Crystal	Space group	Case	Functional	Work function [eV]
Au4 In1 Sc5 (101) surface	#123	13.2 Å slab	LDA	3.9